First-principles data

compound & case & method & remark & E$_{kin}$,⊥(Ga(NH$_2$)) at t = 10.3 fs [eV] & E$_{kin}$,⊥(Ga(NH$_2$)) at t = 20.8 fs [eV] & E$_{kin}$,⊥(Ga(NH$_2$)) at t = 32.8 fs [eV] & E$_{kin}$,⊥(Ga(NH$_2$)) at t = 47.8 fs [eV] & E$_{kin}$,⊥(Ga(NH$_2$)) at t = 68.8 fs [eV] & E$_{kin}$,⊥(Ga(NH$_2$)) at t = 97.3 fs [eV] \\
\hline
GaN(10-10) slab whose top Ga atoms each carry one NH$_2$ and whose top N atoms each carry one H & recoil ejection of Ga(NH2) from the surface, 0.99 nm² cell, 0 K, one simulation of a 12.65 eV kick along the outward normal to the whole Ga(NH$_2$) unit, which is anchored by 3 Ga-N bonds and whose Ga sits 2.47 Å below the top atom & r2SCAN molecular dynamics & may be off, as the trajectory didn't conserve energy well & 11.17 & 8.55 & 5.91 & 3.73 & 2.09 & 0.80 \\